r2SCAN+rVV10 run on SrMnZnP (#129) finished: nearest neighbours (Mn–P) = 2.42 Å, nearest neighbours (Zn–Zn) = 2.75 Å, nearest neighbours (Sr–P) = 3.15 Å
r²SCAN run on Ca3Pt9SiB2 (#164) finished: absorption of a small sphere in water (400 to 700 nm) = 17 μm²/μm³, absorption of a small sphere in water (700 to 1350 nm) = 4.7 μm²/μm³
r2SCAN+rVV10 run on CuC10N2H8Cl4 (#2) finished: bulk over shear modulus = 2.27, longitudinal sound speed = 3.27 km/s, transverse sound speed = 1.72 km/s, mean sound speed = 1.93 km/s, Debye temperature = 248 K, minimum lattice thermal conductivity = 0.70 W/(m K)
r2SCAN+rVV10 run on C6H14N4O6Zn (#2) finished: electrons per atom (filled shells, Zn 3d) = 10, band centre from the valence band top (filled shells, Zn 3d) = -4.03 eV, electrons per atom (filled shells, C 2p) = 2.2, band centre from the valence band top (filled shells, C 2p) = -4.78 eV, electrons per atom (filled shells, O 2p) = 4.8, band centre from the valence band top (filled shells, O 2p) = -2.89 eV
r2SCAN+U run on PdCrTaO6 (P42nm) finished: bulk modulus = 234 GPa
HSE06 run on Ba2Te3O8 (C2/c) finished: computed band gap = 4.94 eV
r²SCAN run on La2Co2SnSi (P4mm) (remark: metallic, and in good metals electrons carry most of the heat) finished: bulk over shear modulus = 1.74, longitudinal sound speed = 3.94 km/s, transverse sound speed = 2.25 km/s, mean sound speed = 2.50 km/s, Debye temperature = 263 K, minimum lattice thermal conductivity = 0.59 W/(m K)
r²SCAN run on SrCoGa3 (#194) finished: magnetisation = 0.007 T, spin polarisation at Fermi level = 39 %
r²SCAN run on CuTiTe2 (#11) finished: plasma frequency = 1.07 eV, rms Fermi velocity = 2.40 ×10⁵ m/s, resistivity times mean free path = 115 ×10⁻¹⁶ Ω m², lowest plasma frequency = 0.78 eV, highest plasma frequency = 1.40 eV, resistivity times mean free path along best axis = 75.9 ×10⁻¹⁶ Ω m²
r²SCAN run on Hf2ZnAl (#38) finished: volume = 18.5 Å³ per atom
r²SCAN run on Ti3MoAu (Cmcm) finished: unscreened plasma energy of free electrons = 2.43 eV, least unscreened plasma energy over polarisations = 1.35 eV, lowest plasmon = 13.72 eV, plasmonic quality −ε1/ε2 at 633 nm = 0.02, sunlight absorbed by an opaque piece = 37 %, daylight through a 10 nm film = 14 %
r²SCAN run on Sr2CaCu4O8 (#65) finished: plasma frequency = 3.32 eV, rms Fermi velocity = 4.92 ×10⁵ m/s, resistivity times mean free path = 23.5 ×10⁻¹⁶ Ω m², lowest plasma frequency = 0.69 eV, highest plasma frequency = 4.75 eV, resistivity times mean free path along best axis = 11.7 ×10⁻¹⁶ Ω m²
r²SCAN run on BaPd5Sb2 (#71) finished: absorption of a small sphere in water (400 to 700 nm) = 24 μm²/μm³, absorption of a small sphere in water (700 to 1350 nm) = 7.8 μm²/μm³
r²SCAN run on OsSi (osmium monosilicide) (#221) finished: plasma frequency = 6.18 eV, rms Fermi velocity = 11.8 ×10⁵ m/s, resistivity times mean free path = 16.3 ×10⁻¹⁶ Ω m²
r2SCAN+U+rVV10 run on C4H6FeO6 (#19) finished: largest spin moment within a sphere = 3.45 μB, mean spin splitting in the top 1 eV of filled states = 0.000 eV, mean spin splitting in the bottom 1 eV of empty states = 0.004 eV, best other order less best altermagnet = 0.1 meV per magnetic atom
r2SCAN+rVV10 run on Y6Te5Se (C2/m) finished: reflectance (450 nm) = 15 %, reflectance (550 nm) = 29 %, reflectance (633 nm) = 46 %, reflectance (650 nm) = 49 %